Within SG4, a (010) slab of VW₂GeSi₅ in Fmm2, orthorhombic (film 20.4 angstroms in thickness) is found to have a density of states within about 0.2 eV of the Fermi level of 0.459 states/eV per atom.

Within PBEsol, CsNaPbF6 in P312 is found to have a bulk modulus of 19 GPa.

Within HSE06, the Si_Bi defect in InBi in P4/nmm, tetragonal (doped with 25% silicon) is found to have a density of states within about 0.4 eV of the Fermi level of 0.323 states/eV per atom.

Zr2Ir2NiCuAl2 in P-4m2 was studied in PBEsol, where its density of states within about 0.4 eV of the Fermi level equals 0.632 states/eV per atom.

A (001) slab of PdPS in P2₁3, cubic (film 8.7 angstroms in thickness) was studied in LDA (remark: doubtful: it includes the strain energy of another functional's geometry), where its surface energy equals 0.69 J/m2.

Within HSE06, the v_Zn[0] defect (next to 4 Se) in ordered Cd₀.₅Zn₀.₅S₀.₂₅Se₀.₇₅ in Amm2, orthorhombic (pure-element reservoirs, 32-atom supercell) (remark: doubtful: it includes the strain energy of another functional's geometry) is found to have a defect formation energy of 4.30 eV.

Within vdW-DF2, a (001) slab of TiTa₅W₆ in Immm, orthorhombic (film 6.8 angstroms in thickness) is found to have a density of states within about 0.2 eV of the Fermi level of 1.010 states/eV per atom.

A (100) slab of ordered Ta₀.₅Nb₀.₅C in P4/nmm, tetragonal (film 4.7 angstroms in thickness) was studied in r2SCAN, where its work function equals 4.05 eV.

YPd₃Au₄ in I4/mmm, tetragonal was studied in MACE-MPA-0 (machine-learned potential), where its energy of formation equals -0.44 eV/atom.

Within HISS, the v_Si[0] defect in Ni₃Si in I4/mmm, tetragonal (cell size N_atoms = 32) is found to have a density of states within about 0.4 eV of the Fermi level of 0.474 states/eV per atom.

Hf3Cu in P4/mmm was studied in PBEsol (remark: without LO-TO splitting), where its top optical phonon equals 161 cm-1.

Within HISS, Zr substituting for Ti in TiSn2S2Se4 in P-3m1 (1 in 4) is found to have a calculated widest gap near the Fermi level of 0.917 eV and a calculated gap between filled and empty levels of 0.917 eV.

The v_Cu[0] defect (site 3 of 3) in CaCu₁₂ in C2/m, monoclinic (Ca-rich environment, 26 atoms per supercell) was studied in SOGGA (remark: doubtful: it includes the strain energy of another functional's geometry), where its defect formation energy equals 1.23 eV.

Within r2SCAN, La4SbSeS2 in Pmmm is found to have a density of states within about 0.4 eV of the Fermi level of 0.532 states/eV per atom and an energy of mixing from La4SbSe3 and La4SbS3 in the Pmmm structure of 19.88 meV/atom.

A (100) slab of Pt₂AuAg₈ in C2/m, monoclinic (film 7.0 angstroms in thickness) was studied in r2SCAN, where its calculated band gap equals 0.00 eV.

Within PBEsol, a (100) slab of Ta₈Pd in I4/mmm, tetragonal (film 14.4 angstroms in thickness) is found to have a surface energy of 3.38 J/m2.